compound, symmetry, system, method, remark, result
Ni₃Co₄, Immm, "(100)-oriented surface, 4.9-Å-thick slab", r²SCAN, -, workfunction 4.52 eV
CuMgP, P6₃mc, "(112̄0)-oriented surface, 5.9-Å-thick slab", vdW-DF2, "doubtful: the cells may differ in a second way, such as a distortion that only some of them made, so their differences needn't come from the stated change", electron affinity 3.83 eV
V₄CaO₁₀, Pm, "Cr_V (site 2 of 4), substitution level 1/8", GGA-PBEsol, doubtful: the cell isn't fully relaxed, substitutional energy 2.03 eV
CaGa2SiN4, I-42m, "(100) surface, 7.4 Å film", GGA-PBEsol, -, theoretical energy gap 0.17 eV